Calculated properties

1. NaAg2Be4Al3O10 (No. 166): r2SCAN meta-GGA crystal density 4.77 g/cc, decomposition energy (negative if stable) 26 meV per atom, cohesive energy Ec 5.66 eV/atom
2. 1T-PtS2, carriers: holes: a model fitted to full electron-phonon transport (PBEsol, on bands fitted to HSE06's, with spin-orbit coupling) peak directionally averaged thermoelectric power factor for holes, predicted by a model fit to full matrix elements 19 μW/(cm K²)
3. LiCuTe (F-43m), (110) surface: r2SCAN meta-GGA surface energy per unit area 0.28 J/m^2
4. Ag2GaAlTe4 (I-4), temperature: 600, bands: hse06, carriers: electrons, doping: 19: r2SCAN's bands fitted to HSE06's (with spin-orbit coupling) electronic band gap used (HSE06 hybrid functional, spin-orbit effects included) 1.40 eV
5. LiAgSe2 (No. 14): HSE06 hybrid DFT computed smallest direct gap 0.52 eV
6. CuZn2S2I (P3m1): r2SCAN meta-GGA heat of formation -0.67 eV/atom
7. Nb11VO12 (No. 139): r2SCAN+U elastic shear modulus 152 GPa, Young's modulus (Y) 379 GPa
8. K2AuGa (No. 160): r2SCAN+rVV10, from the Fermi surface mean intraband plasma frequency 4.81 eV
9. YBi2Se4 (R-3m): r2SCAN+D4 crystal density 6.63 g/cc, decomposition energy (negative if stable) 155 meV per atom, electronic DOS g(EF) 0.51 per eV per atom
10. Ni2RhIr2 (100) (No. 63): r2SCAN meta-GGA surface energy per unit area 2.40 J/m^2
11. BaYbHf2O6 (Pmn21): r2SCAN meta-GGA net magnetization 0.00 μB/atom
12. PbP (No. 51): r2SCAN meta-GGA V/N 28.5 Å³/atom